SCAN run on ordered Sb2Se1.5Te1.5 [C2/m] (remark: doubtful: it includes the strain energy of another functional's geometry) finished: formation energy = -0.16 eV per atom